Crystal	Symmetry	System	Theory	Remark	Result
Li₅ZrNAs₂	P4/mmm, No. 123	-	LDA	-	density of states within about 0.2 eV of the Fermi level 0.097 states/eV per atom
HfNbCN	R3m, No. 160	-	PBE	-	density of states within about 0.2 eV of the Fermi level 0.326 states/eV per atom; mean Fermi velocity 6.748 10⁵ m/s
V₂H	C222, No. 21	-2.4% biaxial strain in the (100) plane	PBEsol	-	density of states within about 0.2 eV of the Fermi level 0.649 states/eV per atom; mean Fermi velocity 3.308 10⁵ m/s
NbN	Fm-3m, No. 225	on the lattice of HfN	PBEsol	-	density of states within about 0.2 eV of the Fermi level 0.537 states/eV per atom
Cd2OSe	R-3m	-	r2SCAN	-	density of states within about 0.2 eV of the Fermi level 0.120 states/eV per atom
Ca₂CuO₂Cl₂	I4/mmm, No. 139	+2% biaxial strain in the (001) plane	PBE	-	density of states within about 0.2 eV of the Fermi level 0.136 states/eV per atom
Ru₄Mn₃	R3, No. 146	at 10 GPa	PBE	-	density of states within about 0.2 eV of the Fermi level 1.215 states/eV per atom; spin polarisation near the Fermi level 3.45 %; largest spin moment on one atom 1.333 μB
IrCoAl₂	Fm-3m, No. 225	-	r2SCAN	-	density of states within about 0.2 eV of the Fermi level 0.355 states/eV per atom; mean Fermi velocity 3.520 10⁵ m/s
NaMoO₂	R-3m, No. 166	-0.75% biaxial strain in the (11-20) plane	LDA	-	density of states within about 0.2 eV of the Fermi level 0.261 states/eV per atom; mean Fermi velocity 6.373 10⁵ m/s
TiHfCN	P4/mmm, No. 123	+1.5% biaxial strain in the (001) plane	PBEsol	-	density of states within about 0.2 eV of the Fermi level 0.300 states/eV per atom; mean Fermi velocity 6.590 10⁵ m/s
LaFeAl₂O₆	Fm-3m, No. 225	-	r2SCAN	not the ground state; doubtful	density of states within about 0.2 eV of the Fermi level 0.140 states/eV per atom; spin polarisation near the Fermi level -96.40 %
L12 PdCu₃	Pm-3m, No. 221	-	r2SCAN	-	density of states within about 0.2 eV of the Fermi level 0.344 states/eV per atom; shear modulus (Hill average) 52.01 GPa; Young's modulus (Hill average) 141.4 GPa; elastic constant C11 207.0 GPa; elastic constant C12 146.9 GPa; elastic constant C44 75.09 GPa
FePtNi₂	Cmmm, No. 65	-	RPBE	-	density of states within about 0.2 eV of the Fermi level 1.017 states/eV per atom; mean Fermi velocity 2.809 10⁵ m/s; spin polarisation near the Fermi level -61.43 %; largest spin moment on one atom 2.957 μB
TaVCN	R3m, No. 160	on the lattice of TaNbCN	revTPSS	-	density of states within about 0.2 eV of the Fermi level 0.497 states/eV per atom; mean Fermi velocity 4.142 10⁵ m/s
ReTe₂	-	atomically thin sheet	PBEsol	-	density of states within about 0.2 eV of the Fermi level 0.707 states/eV per atom
MgReSbBi	I4/mmm, No. 139	at 2 GPa	optB88-vdW	-	density of states within about 0.2 eV of the Fermi level 0.791 states/eV per atom
HfMoS4	P-6m2	-1% biaxial strain in the (0001) plane	vdW-DF-C09	doubtful	density of states within about 0.2 eV of the Fermi level 0.131 states/eV per atom
NbWS₄	-	atomically thin sheet, on the lattice of NbWSe4	PBE+rVV10L	-	density of states within about 0.2 eV of the Fermi level 0.396 states/eV per atom
HfZr₄CN₄	R3m, No. 160	+1.5% biaxial strain in the (0001) plane	optB86b-vdW	-	density of states within about 0.2 eV of the Fermi level 0.313 states/eV per atom
MgTiCo₆C₂	P4/mmm, No. 123	+2% uniaxial strain along [100]	r2SCAN	doubtful: the average over energy may be far from the value at the Fermi level itself, and can even change the other way	density of states within about 0.2 eV of the Fermi level 0.436 states/eV per atom
V₂N₃	P-3m1, No. 164	-	PBEsol	-	density of states within about 0.2 eV of the Fermi level 0.471 states/eV per atom
SnSi₄C₃Ge₂	P3m1, No. 156	at 10 GPa	RPBE	-	density of states within about 0.2 eV of the Fermi level 0.163 states/eV per atom
CSi₅	I-4m2, No. 119	+0.75% shear strain between [100] and [001]	r2SCAN	-	density of states within about 0.2 eV of the Fermi level 0.039 states/eV per atom
Zr₄Mo₂BN	P-3m1, No. 164	-	PBE	-	density of states within about 0.2 eV of the Fermi level 0.879 states/eV per atom